rutile tin dioxide (P4_2/mnm), Co_Sn center, charge -1, spin 2, about D2h symmetry, nucleus: Sn with 6 O at 2.06 to 2.07 Å, 5.86 Å from the atom with the most spin, mean of 4 alike
functional: DD-PBE0 on HSE06 geometries
remark: the isotropic part lacks core polarization
isotropic ¹¹⁹Sn hyperfine coupling a: 1.20 MHz
axial ¹¹⁹Sn hyperfine coupling b (A∥ = a + 2b): -0.14 MHz

reaction Al(N(CH3)2)2Cl* → Al(N(CH3)2)Cl* + N(CH3)2* on Al-terminated D023-ZrAl3(110)
functional: r2SCAN+rVV10//rev-vdW-DF2
remark: this method puts whole depositions too far uphill
reaction energy (each species adsorbed separately): -0.29 eV

diamond cubic silicon (Fd-3m), Ga_Si–Te_Si complex, charge 0, spin 1/2, about C3v symmetry, nucleus: Te with 3 Si at 2.61 to 2.62 Å and 1 Ga at 2.72 Å, part of the defect, 2.61 Å from the atom with the most spin
functional: r2SCAN on HSE06 geometries
remark: the cell is far too small for this state; sensitive to the k-mesh; the isotropic part lacks core polarization; in a test radical the isotropic part was over 25% off the all-electron value
isotropic ¹²⁵Te hyperfine coupling a: -2168 MHz
axial ¹²⁵Te hyperfine coupling b (A∥ = a + 2b): -31.7 MHz

Mo(110) (clean surface), C atom (bonded to 3 H and O; one of 3 alike) of intact adsorbed Si(nPr)(OMe)3, surface coverage 0.65 nm⁻²
functional: r2SCAN ΔSCF on r2SCAN+rVV10 geometries
remark: not checked against measurements; at best metastable, as a reacted form is lower
core-level C 1s binding-energy shift (relative to C bonded to 3 H and O in gaseous Si(nPr)(OMe)3, a mean over 3 such atoms, after adding the adsorbate-free surface's work function): -0.73 eV
initial-state part of the C 1s shift (relative to C bonded to 3 H and O in gaseous Si(nPr)(OMe)3, a mean over 3 such atoms, after adding the adsorbate-free surface's work function): 1.95 eV
final-state (screening) part of the C 1s shift (relative to C bonded to 3 H and O in gaseous Si(nPr)(OMe)3, a mean over 3 such atoms, after adding the adsorbate-free surface's work function): -2.68 eV

a free-standing (001) film of 6 cation layers cut from polar orthorhombic (Pca21) Hf0.5Zr0.5O2, polar axis c, Hf and Zr in alternate planes, 1×2 cell, with 2 × (OH⁻ added on the positive face and H⁺ added on the negative face), doped with 1 Y for Hf and 1 interstitial H per 53 Å² cell, dopants in the outermost cation layer at the polarization's negative face
functional: PBEsol on r2SCAN+rVV10 geometries
remark: not checked against measurements; sensitive to the arrangement of H
change on doping in the vacuum-level step (polarization's positive face minus polarization's negative face): 0.23 eV

diffusion of the pair of substitutional Pd and a vacancy on Ni sites along the Σ3 (112)[1-10] symmetric tilt grain boundary in CsCl-type NiAl
functional: r2SCAN
remark: not checked against measurements; a lower path may exist
migration barrier (along [1-10]): 2.54 eV

Pt(111) with adsorbed SiH2F
functional: optB88-vdW//rev-vdW-DF2
remark: the same calculation in rev-vdW-DF2 missed its lab check
formation energy (against HF(g), SiH4(g) and H2(g)): -2.52 eV

MoOCl3 + N2H4 → MoO(NH2NH)Cl2 + HCl TS (protolysis, gas phase), on the doublet surface
functional: ωB97X-D3(BJ)
magnitude of the imaginary frequency: 227 cm-1
Cl-H distance (additional bond between the two reactants): 2.14 Å
Cl-H Mayer bond order (additional bond between the two reactants): 0.18
total Hirshfeld charge on the first reactant's atoms: -0.36 e
net spin population on the first reactant's atoms: 0.97

chlorine substituting for oxygen in amorphous indium gallium zinc oxide (In:Ga:Zn = 1:1:2), host O site with Zn/In/Zn/In neighbours originally at 1.98/2.11/2.13/2.21 Å
functional: DD-PBE0
remark: a learned potential made the glass; not checked against measurements; one site in one model; includes a lasting rearrangement of the glass
Fermi level, counted upwards from the conduction band minimum, at which the ion takes two electrons and parts into a neutral O vacancy and a distant ion (charge +1): 0.08 eV

interstitial O near the Si4O5N2/Si(001) interface, 2.7 Å from interface 1 on the a-Si4O5N2 side, q = 0: 1 N + 1 Si neighbours, q = -2: 2 Si neighbours
functional: HSE06
remark: one site in one model; shallow levels aren't counted
stable charge with the Fermi level at the VBM of Si: 0.00 e
stable charge with the Fermi level at the CBM of Si: -2 e

product complex of the gas-phase protolysis TaH3Cp2 + N2H4 → TaH3(NH2NH)Cp + CpH, spin multiplicity 1
functional: PW6B95-D3(BJ)//ωB97X-D3(BJ)
remark: not checked against measurements
enthalpy at 298 K relative to the separated reactants: 77.8 kJ/mol

W(110)-(2×1)-O with O in threefold hollows at half-monolayer coverage, band of the rock of CH3 bonded to Si (mixed with the antisymmetric Si-C stretch of CH3 bonded to Si; the 2nd highest in wavenumber of 3 such; 2 modes per cell) at the reacting site after the step SiMe3(NMe2) → SiMe3* + NMe2*, A_cell = 1.1 nm²
functional: rev-vdW-DF2
remark: not checked against measurements; the product may have lower forms
infrared intensity (per cell, field normal to the surface): 2.5 km/mol

am-Ga2O3, Ga atom (with a share of the trapped electrons; neighbours O at 1.83, 1.87 and 1.97 Å; nearest metal Ga at 2.52 Å; 1.8 Å from the defect) at an O vacancy (charge 0; the missing O was bonded to 3 Ga; nearest metals Ga at 1.4 Å, Ga at 1.8 Å, Ga at 2.2 Å, Ga at 2.8 Å and Ga at 3.0 Å)
functional: HSE06 on r2SCAN geometries
remark: such values missed their lab check; a learned potential made the glass; the sign means little, as η is near 1
quadrupole coupling C_Q of ⁷¹Ga: -22.9 MHz
field-gradient asymmetry η: 0.90

anatase (titanium dioxide), N_O–Y_Ti complex, charge +1, spin 1/2, about Cs symmetry, nucleus: N with 1 O at 1.34 Å, 2 Ti at 1.98 to 2.13 Å and 1 Y at 2.42 Å, part of the defect and with the most spin
functional: r2SCAN on HSE06 geometries
net spin on the atom (in its Voronoi cell): 0.669 electrons

ferroelectric o-phase (Pca21) Hf0.5Zr0.5O2 (001) layer between two grounded Mo (110) contacts, 8 cation planes thick, ordered alloy, bcc Mo strained to fit the film, abrupt single-domain model, polarization counted from cubic fluorite, polarized from bottom to top, with one added H atom in the top electrode, one per 79 Å², neutral cell, planes counted from the interface that the polarization points away from
functional: r2SCAN+rVV10
remark: not checked against measurements
defect-induced band shift relative to the Fermi level in cation plane 7: -0.02 eV
defect-induced band shift relative to the Fermi level in cation plane 8: -0.03 eV

alpha-alumina (R-3c), Ca_Al–Cu_i complex, most favourable atomic arrangement for each defect charge
functional: HSE06
remark: the supercell may bias an open shell's anisotropy; not checked against measurements
lowest principal value of the elastic dipole (positive if it expands the crystal) (charge +2, Fermi level at the valence band top): 30.2 eV
middle principal value of the elastic dipole (positive if it expands the crystal) (charge +2, Fermi level at the valence band top): 32.3 eV
highest principal value of the elastic dipole (positive if it expands the crystal) (charge +2, Fermi level at the valence band top): 57.0 eV